formula, symmetry, case, measured, theory, remark, net moment [μB/atom]
rhombohedral F6 K1 Rh1, "R-3, no. 148", -2% biaxial strain in the (10-10) plane, -, PBEsol, -, 0.2
monoclinic Fe1 O6 Ru1 Sb2, "Cm, no. 8", "-4.5% uniaxial strain along [100], other dimensions held", -, r²SCAN, -, 0.6
BaNiTe2O8, R-3, spins parallel, -, HLE16, -, 0.2
CmPd3, Pm-3m, +3% uniaxial strain along [110], -, HSEsol, -, 0.0
monoclinic Ca1 F12 Ni4 Sr1, "C2/m, no. 12", -1% biaxial strain in the (001) plane, -, PBEsol, -, 0.4
tetragonal Ge2 Ir2 U1, "I4/mmm, no. 139", +1% biaxial strain in the (001) plane, -, v2-sregTM, not the ground state, 0.5
tetragonal Mn1 Nb1 Ni2, "I4/mmm, no. 139", spins parallel, -, LDA, -, 0.5
Cr3Au5, Cmmm, -, -, vdW-DF2, not the ground state, 1.5
tetragonal C4 Cr1 Ta4, "I4/m, no. 87", on the lattice of Ta4NbC4, -, r²SCAN, -, 0.3
monoclinic Mo1 O6 Ti1 Zr1, "Cm, no. 8", on the lattice of HfZrMoO6, -, LDA, -, 0.2
HfTiVTe6, P3m1, -0.8% biaxial strain in the (0001) plane, -, LDA, -, 0.1
CoPt7, Fm-3m, -1% biaxial strain in the (001) plane, -, LDA, doubtful, 0.4
MgVF6, C2/m, -1% biaxial strain in the (100) plane, -, HSE06, -, 0.1
V2ZrS4Te2, P-3m1, -, -, rev-vdW-DF2, -, 0.2
tetragonal Ge2 Rh2 U1, "I4/mmm, no. 139", +2.4% uniaxial strain along [100], -, LDA, -, 0.0
tetragonal Ag1 Co8, "I4/mmm, no. 139", -, -, mBEEF, -, 1.6
rhombohedral BiFeO3, R3c, +2% biaxial strain in the (11-20) plane, "BiFeO3 (perovskite): saturation moment per atom = 0.01 μB (in a saturating field, 5 K, weak ferromagnetism of canted antiferromagnet, epitaxial film, SQUID magnetometry)", WC, -, 0.0
trigonal Mo1 Re1 S6 Sn1, "P3m1, no. 156", -, -, SOGGA, -, 0.1
tetragonal Fe1 Pd3, "I4/mmm, no. 139", -, "Fe1 Pd3 (Cu3Au type, Pm-3m): saturation moment per atom = 1.1 μB (atomically ordered, low temperature)", PBEsol+SOC, -, 1.0
rhombohedral Co1 Fe4 Pb2, "R-3m, no. 166", -, -, PBEsol, -, 1.5
cubic uranium dialuminide (UAl2), "Fd-3m, no. 227", -, -, PBEsol+SOC, -, 0.6
γ-MnS, P63mc, spins parallel, -, HSE12s, -, 2.5
orthorhombic Co1 Fe6 Ni1, "Cmmm, no. 65", -, -, PBEsol, -, 2.1
hexagonal chromium(II) sulfide (CrS), "P63/mmc, no. 194", "+2.4% biaxial strain in the (0001) plane, other dimensions held", -, r²SCAN, -, 0.0